Task: estimate the DFT-r2SCAN result for an In atom (with a share of the trapped electrons; neighbours O at 2.17 and 2.26 Å; nearest metal Zn at 3.33 Å; 3.12 Å from the defect) at interstitial H (charge -1; as a hydroxyl; nearest metals Ga at 2.5 Å, Zn at 2.7 Å, In at 2.8 Å, In at 3.1 Å and In at 3.1 Å) in reduced-density amorphous InGaZnO4 (ρ = 4.75 g cm⁻³) (remark: such values missed their lab check, which had only other elements; a learned potential made the glass; metals trap two of the electrons, and in HSE06 such forms are almost never as stable as charge +1; includes a lasting rearrangement of the glass; the sign means little, as η is near 1).
Answer: quadrupole coupling C_Q of ¹¹⁵In -324 MHz and field-gradient asymmetry η 0.96